Co1 Ni1 Y2 (P21/m)
functional: DFT (r2SCAN)
remark: metallic, and in good metals electrons carry most of the heat
bulk over shear modulus: 2.71
longitudinal sound speed: 4.19 km/s
transverse sound speed: 2.08 km/s
mean sound speed: 2.34 km/s
Debye temperature: 255 K
minimum lattice thermal conductivity: 0.62 W/(m K)